Calculated properties

We ran HSE06 on r2SCAN geometries on a Ga atom (with a share of the trapped electrons; neighbours O at 1.94, 1.96, 2.00 and 2.28 Å; nearest metal Ga at 2.54 Å; 1.53 Å from the defect) at an O vacancy (charge 0; the missing O was bonded to 3 Ga; nearest metals Ga at 1.5 Å, Ga at 1.7 Å, Ga at 2.0 Å, Ga at 2.8 Å and Ga at 3.1 Å) in Ga2O3 (amorphous) (remark: such values missed their lab check; a learned potential made the glass) and found that its ⁷¹Ga C_Q is -25.1 MHz and its asymmetry ηQ of the quadrupole coupling tensor is 0.26. We ran r2SCAN-D4//ωB97X-D3(BJ) on the gas-phase dissociation NEtMe2 → CH3N(CH2)CH2CH3 + H (parent molecule: ethyldimethylamine) (remark: not checked against measurements) and found that its bond dissociation energy at 0 K is 3.69 eV. When Ga on Si's site in NiSi (Pnma) is calculated with DFT (r2SCAN), the point-defect relaxation volume from a 192-site supercell calculation is 2.1 Å³, the d_min(defect–Ni) is 2.35 Å, the off-center displacement of the Ga defect atom is 0.06 Å and the Bader net charge of the gallium atom forming the defect is 0.44 e. We ran DFT-PBEsol on a single Ir adatom at a B-type step on Ir(111) with 50% Ni in the edge row, at every other site (remark: the same calculation in r2SCAN+rVV10 missed its lab check on metal adatoms; the added element's arrangement is assumed; one such structure, met by chance) and found that its atomic adsorption energy with respect to the isolated atom, once incorporated into or reconstructing the surface is -8.042 eV.